Computed values

PET-OMAD-S+D3(BJ) (machine-learned potential) predicts that YPdP (F-43m) has a G_H of 41.44 GPa, a Hill Young's modulus E_H of 111.4 GPa, an elastic stiffness coefficient c11 of 163.4 GPa, an elastic stiffness coefficient c12 of 97.27 GPa, an elastic stiffness coefficient c44 of 48.20 GPa and a polycrystalline Poisson's ratio ν (Hill average) of 0.344.